- the (110) surface of rock salt (Fm-3m) GaN, with water at a chemical potential of -1.5 eV from a free molecule's energy at 0 K, lowest termination found: r2SCAN+rVV10 (remark: this method missed its lab check) surface energy γ 0.030 J/m^2
- (11-20) surface of wurtzite (P63mc) ZnO, with water at a chemical potential of -1.0 eV from a free molecule's energy at 0 K, lowest termination found: r2SCAN+rVV10 (remark: this method missed its lab check) surface energy γ 0.91 J/m^2